CaIr4Zn8 in No. 139, point defect V(Zn)^0 (next to 1 Ca, 4 Ir and 5 Zn), 26-atom supercell, referenced to the pure elements | r²SCAN | formation energy 1.2 eV
CoPdSi in P4/nmm, neutral Si-on-Pd antisite, 24-atom cell, from the pure elements | HSE06 (remark: doubtful: it includes the strain energy of another functional's geometry) | formation energy 1.1 eV
MgY2Ag5 in No. 139, point defect Ag(Mg)^0, 32-atom supercell, referenced to the pure elements | r²SCAN | formation energy 0.3 eV
GaAl3As4 in No. 121, point defect Ga(Al)^0 (site 2 of 2), 32-atom supercell, referenced to the pure elements | WC (remark: doubtful: it includes the strain energy of another functional's geometry) | formation energy 0.3 eV
La2AuGa7 in No. 115, point defect La(i)^0, 30-atom supercell, referenced to the pure elements | r²SCAN (remark: doubtful: the cell, or its vacuum, may be too small for this result) | formation energy 3.6 eV
InAl3P4 in No. 115, point defect In(Al)^0 (site 1 of 4), 32-atom supercell, referenced to the pure elements | MACE-MPA-0+D3(BJ) (machine-learned potential) | formation energy 0.9 eV
LaPdAuSn2 in No. 2, point defect Pd(Au)^0, 30-atom supercell, referenced to the pure elements | r²SCAN | formation energy -0.4 eV
InGa5P2As4 in No. 25, point defect Ga(As)^0 (site 3 of 4), 24-atom supercell, referenced to the pure elements | HSE06 (remark: doubtful: it includes the strain energy of another functional's geometry) | formation energy 2.1 eV
Ta3Mo3C4 in No. 99, point defect V(Mo)^0 (site 1 of 3), 40-atom supercell, referenced to the pure elements | r²SCAN | formation energy 2.7 eV
Al4AsSb3 in No. 156, point defect V(Al)^0 (site 4 of 4), 72-atom supercell, referenced to the pure elements | r2SCAN+SOC (remark: doubtful: it includes the strain energy of another functional's geometry) | formation energy 2.5 eV
Cd4ZnS4Te in No. 44, point defect Cd(i)^0, 30-atom supercell, referenced to the pure elements | r2SCAN+rVV10 | formation energy 2.6 eV
Ag2Cu3NiSn2 in No. 6, point defect V(Ag)^0 (next to 2 Ag, 4 Cu, 2 Ni and 4 Sn), 32-atom supercell, referenced to the pure elements | r²SCAN | formation energy 0.2 eV
ScHf3Te8 in No. 12, point defect N(i)^0, 24-atom supercell, referenced to the pure elements | r2SCAN+D3(BJ) (remark: doubtful) | formation energy 0.6 eV
MgCdZn2Se4 in No. 25, point defect Zn(Cd)^0, 32-atom supercell, referenced to the pure elements | MACE-MPA-0 (machine-learned potential) | formation energy -0.1 eV
Nb5S2 in No. 2, point defect S(i)^0, S-rich limit, 28-atom supercell | GGA-PBEsol | formation energy -0.5 eV
InAl2NP2 in No. 119, point defect Al(P)^0, 30-atom supercell, referenced to the pure elements | r²SCAN | formation energy 3.6 eV